Q: What does PBEsol give for the Na interstitial (Na<sub>i</sub>) in 4H-silicon carbide (4H host, defect charge +1) (remark: from a small supercell, whose images affect the defect strongly)?
A: The d(Na–Si) for the 4th–6th nearest Si atoms is 2.46 Å and the k<sub>stretch</sub>(Na–Si) for the 4th–6th nearest Si is 5.0 eV/Å².